Computed values

According to RPBE//rev-vdW-DF2, the reaction Ru(Me-amd)2(CO)2* → Ru(Me-amd)2(CO)* + CO* on Ru(0001) (Me-amd: N,N'-dimethylacetamidinate) has an activation barrier from the adsorbed reactant of 0.43 eV and an energy of the transition state relative to the gas-phase reactant of 0.26 eV. At the rev-vdW-DF2 level, the fragmentation of adsorbed SiCl<sub>3</sub>N(CH<sub>3</sub>)<sub>2</sub> into N(CH<sub>3</sub>)<sub>2</sub> and SiCl<sub>3</sub> adspecies on Si-terminated t-MoSi<sub>2</sub>(112) (remark: this method missed its lab check; a lower path, on which other bonds change too, may exist; only an estimate, as no saddle converged) shows an activation barrier from the adsorbed reactant of 1.03 eV and an energy of the transition state relative to the gas-phase reactant of 0.07 eV.